Simulation summary

[PET-MAD] Hf2NbB4N [P63/mmc], temperature: 1600: mean linear thermal expansion coefficient from 300 to 1600 K by molecular dynamics with a universal interatomic potential = 8.5 ×10⁻⁶ K⁻¹, difference between the highest and lowest axial thermal expansion coefficients over 300–1600 K from molecular dynamics with a universal machine-learning potential = 3.1 ×10⁻⁶ K⁻¹
[PET-MAD] Y4Ni4Si7 (yttrium nickel silicide) [Cmcm, orthorhombic], temperature: 1600: mean linear thermal expansion coefficient from 300 to 1600 K by molecular dynamics with a universal interatomic potential = 12.8 ×10⁻⁶ K⁻¹, difference between the highest and lowest axial thermal expansion coefficients over 300–1600 K from molecular dynamics with a universal machine-learning potential = 2.8 ×10⁻⁶ K⁻¹
[PET-MAD] Ba2SrTeO6 [R-3, rhombohedral], temperature: 1600: mean linear thermal expansion coefficient from 300 to 1600 K by molecular dynamics with a universal interatomic potential = 12.9 ×10⁻⁶ K⁻¹